DFT results

an N vacancy with added F near the interface of SiO2 on the polar faces of GaN, 3.9 Å into the GaN from interface 1, the Ga face, (0001), of GaN against SiO2 by HISS (remark: one site in one model; a metastable level in HSE06; the same calculation in HSE06 missed its lab check) -> E(+2/+1) − E_V, with E_V of GaN 3.22 eV, E(+1/0) − E_V, with E_V of GaN 2.72 eV
zinc-blende AlAs [F-43m], beryllium replacing aluminum neighboring oxygen replacing arsenic, charge 0, atom: Be with 3 As at 2.21 Å, part of the defect by r²SCAN ΔSCF (remark: such values missed their lab check, which had only other elements; one k-point can split like atoms by about 0.3 eV; functionals differ on Be's initial-state shifts) -> Be 1s BE shift due to initial-state effects, relative to the Be-on-Al defect at q = -1 0.57 eV, final-state screening term in ΔE_B(Be 1s) relative to Be_Al(q = -1) 0.22 eV
a-InZnO (In:Zn = 1:2), nearest metal to an H on metal at an O vacancy holding one H (charge -1; with two electrons trapped on metals) by HSE06 on r²SCAN geometries (remark: such values missed their lab check; a learned potential made the glass; most sites may ionize in a larger cell; some sites include a lasting rearrangement of the glass; most sites are probably less stable than at charge +1) -> zinc-67 quadrupolar coupling magnitude C_Q averaged across 23 sites where the atom is zinc 16.9 MHz, minimum absolute nuclear quadrupole coupling constant C_Q of zinc-67 among 23 sites where that atom is zinc 8.9 MHz, max abs(C_Q) of ⁶⁷Zn over 23 sites where the atom is Zn 24.6 MHz, 1σ spread in the magnitude of C_Q(⁶⁷Zn) across 23 Zn sites 4.2 MHz, site-averaged ⁶⁷Zn quadrupolar coupling magnitude abs(C_Q) over 17 sites bonded to 3 O and 1 H 17.8 MHz, site-averaged ⁶⁷Zn quadrupolar coupling magnitude abs(C_Q) over 6 sites bonded to 4 O and 1 H 14.1 MHz
the reaction HI* + Cl* → HCl* + I* on Rh(111) precovered with 6.0 Cl per nm², 1.01 nm² cell by r²SCAN+rVV10//rev-vdW-DF2 (remark: the same calculation in rev-vdW-DF2 missed its lab check on clean surfaces' barriers; the barrier may be too low, as DFT didn't follow the whole path; DFT didn't follow the whole path; the slab's lower magnetic state isn't used) -> reaction barrier referenced to the separately adsorbed reactants 0.68 eV, reverse activation barrier from the separately adsorbed products 1.32 eV